First-principles data

CF3COOH adsorbed on amorphous HfO2 with 6.7 OH per nm², coverage 0.84 per nm², intact / r²SCAN+rVV10 (remark: one small patch, and a learned potential made the glass; at best metastable, as a reacted form is lower in r2SCAN+rVV10; a bond of the surface opens) / shortest bond from adsorbate O to surface Hf: 2.18 Å / shortest bond from adsorbate C to surface O: 1.37 Å / largest Δd(C-O) on adsorption: 0.192 Å / largest Δd(C-F) on adsorption: 0.019 Å / largest Δd(O-H) on adsorption: -0.004 Å
GdScO₃ perovskite, P21/m film in (001) orientation, strained 0% along both in-plane directions / DFT-LDA (remark: not checked against measurements; functionals give different space groups) / total-energy difference (strained minus stress-free cell): 0.1 meV per formula unit / mean biaxial stress (negative if compressive): 0.0 GPa
the reaction CN* → C* + N* on Si-terminated tetragonal MoSi2(112) / r²SCAN+rVV10//rev-vdW-DF2 (remark: not checked against measurements; the surface itself rearranges) / reaction energy E_rxn, non-interacting separate adsorbates: -0.12 eV
reaction Ta(N(CH3)2)4(NH2)* → Ta(N(CH3)2)4(NH)* + H* on N-terminated ε-TaN(10-11) / RPBE//rev-vdW-DF2 (remark: this method puts whole depositions too far uphill) / reaction energy E_rxn, non-interacting separate adsorbates: -1.42 eV
N substituting for O, with H added, near the a-Al₂O₃/a-InGaZnO₄ interface, at a depth of 2.5 Å in amorphous InGaZnO₄ from interface 1 / r2SCAN meta-GGA (remark: one site in one model; includes a wider rearrangement of the stack; its depth differs with its charge; not checked against measurements) / energy gain on capture of a free H atom (positive if bound), Fermi level at the centre of the a-InGaZnO₄ gap: 4.07 eV
gaseous TiF2Cl, name: chlorodifluorotitanium / r²SCAN-D4//ωB97X-D3(BJ) / vertical ionization potential: 9.21 eV
the reaction AlHI2* → AlHI* + I* on Al/Co-terminated CoAl(110) / harmonic transition-state theory on rev-vdW-DF2 (remark: this method missed its lab check on barriers; the barrier may be too low, as DFT didn't follow the whole path) / log₁₀(k_−1/s⁻¹), reverse step, per site with θ = 1 for each reacting adsorbate, T = 300 °C: 6.8 / log10 of the reactive sticking coefficient at 300 °C: 0.0
Hf-doped rutile TiO₂ (6 Hf replacing Ti in 8 formula units), single stress-free SQS cell, Cm, axes as in undistorted rutile, a ≤ b / r²SCAN+rVV10 (remark: this method missed its lab check; the cell is polar, so this may be a frozen ferroelectric's response; undoped rutile TiO2 comes out much too soft) / soft phonon frequency for polarization along a: 200 cm-1 / wavenumber of the soft transverse optical phonon polarised along b: 200 cm-1 / soft-mode frequency ωs in the c direction: 261 cm-1 / soft-mode fraction of the ionic dielectric constant along a: 0.36 / soft-mode dielectric strength normalised to the sum over all polar phonons (E ∥ b): 0.36 / soft-mode fraction of the ionic dielectric constant along c: 0.22